1. the gas-phase ion-pair formation e⁻ + SnH(NMe2)2 → SnH(NMe2)⁻ + NMe2⁺ (rearranged) + e⁻: CCSD(T)//ωB97X-D3(BJ) (remark: not checked against measurements) thermochemical threshold energy at 0 K 6.16 eV
2. aluminum nitride, beryllium–titanium complex (Be_Al–Ti_Al), charge +1, spin 1/2, about Cs symmetry, nucleus: Be with 3 N at 1.70 to 1.78 Å, part of the defect, 2.56 Å from the atom with the most spin: r²SCAN on HSE06 geometries isotropic ⁹Be hyperfine coupling a 2.32 MHz, axial ⁹Be hyperfine coupling b (A∥ = a + 2b) -0.57 MHz, quadrupole coupling eQVzz/h of ⁹Be 1.88 MHz, net spin on the atom (in its Voronoi cell) 0.007 electrons